formula	space group	case	functional	remark	result
amorphous indium gallium zinc oxide with an atomic ratio of In:Ga:Zn = 1:3:2	-	O atom (bonded to 1 In, 1 Ga and 1 Zn at 1.87 to 2.12 Å), no defects, quench #1	LAK on r2SCAN geometries	such values missed their lab check; a learned potential made the glass	electric quadrupole coupling constant C_Q of the O-17 nucleus 4.11 MHz
butanal adsorbed on bare θ-TaN(0001), ending in Ta	-	molecular adsorption, coverage 1.12 nm⁻²	rev-vdW-DF2	the same calculation in r2SCAN+rVV10 missed its lab check; the surface is metastable, as it has a lower form	electronic adsorption energy ΔE_ads, exothermic negative -3.15 eV
bare (110)-oriented tungsten surface	-	F atom (bonded to Hf) of intact adsorbed HfF4, adsorption density 0.88 nm⁻²	r2SCAN ΔSCF on r2SCAN+rVV10 geometries	not checked against measurements	F 1s core-level shift (CLS) from F bound to Hf in gas-phase HfF4 after conversion to the vacuum scale by adding the adsorbate-free surface's work function -3.14 eV; initial-state contribution to the F 1s core-level shift relative to F bonded to Hf in gas-phase HfF4, with the work function of the adsorbate-free surface added -0.74 eV; final-state contribution to the F 1s core-level shift relative to F bonded to Hf in gas-phase HfF4, with the work function of the adsorbate-free surface added -2.40 eV
β-Si3N4	P63/m, no. 176	carbon-aluminum pair (C_Si–Al_Si), q = 0, S = 1/2, approximately C1 symmetry	r2SCAN on HSE06 geometries	-	combined contribution of all aluminum atoms to the net spin magnetisation 0.00 electrons; combined contribution of all carbon atoms to the net spin magnetisation 0.00 electrons; combined contribution of all nitrogen atoms to the net spin magnetisation 0.99 electrons; combined contribution of all silicon atoms to the net spin magnetisation 0.01 electrons
InAs (F-43m) at a substitutional C doping level of 5.6×10²⁰ cm⁻³ (As-site dopant fraction x = 3.12%)	-	ordered neutral dopants, lattice constants fixed at pristine r2SCAN+rVV10 values	r2SCAN	the same calculation in HSE06 missed its lab check	spin-orbit correction to the optical mass of the rigid-band host at equal hole concentration 24 %
CH2CHC_ads → CH2CC_ads + H_ads on aluminum-terminated Al3Ti(110)	-	-	harmonic transition-state theory on rev-vdW-DF2	this method missed its lab check on barriers	base-10 logarithm of the forward reaction rate constant in s⁻¹ at 200 °C 2.6; base-10 logarithm of the forward reaction rate constant in s⁻¹ at 300 °C 4.6; base-10 logarithm of the forward reaction rate constant in s⁻¹ at 400 °C 5.9; log10 of the backward rate constant in site⁻¹ s⁻¹ at 300 °C and unit coverages 7.4
monoclinic P21/c HfO2 co-doped with La (3.12%) and Ta (3.12%) on the cation sublattice	-	zero stress, one Hf30LaTaO64 special quasirandom structure (SQS)	r2SCAN+rVV10	-	effective coordination number of oxygen 3.4; average bond length l_av of O 2.128 Å
amorphous In-Ga-Zn oxide (In:Ga:Zn = 1:1:4)	-	O atom (neighbours Ga at 1.86 Å (which has 4 O), Zn at 1.93 Å (4 O), In at 2.28 Å (5 O), In at 2.63 Å (4 O); 2.73 Å from the defect) at an O vacancy (charge 0; the missing O was bonded to 2 In and 2 Zn; nearest metals In at 1.8 Å, In at 2.2 Å, Zn at 2.4 Å, Zn at 3.0 Å and Zn at 3.4 Å)	r2SCAN	not checked against measurements; a learned potential made the glass; it may ionize in a larger cell; with the core hole its sign may differ	O 1s binding energy shift in the initial-state approximation, relative to the O mean in the pristine film 0.56 eV; initial-state oxygen 1s core-electron binding energy minus that of the same atom without the defect 0.52 eV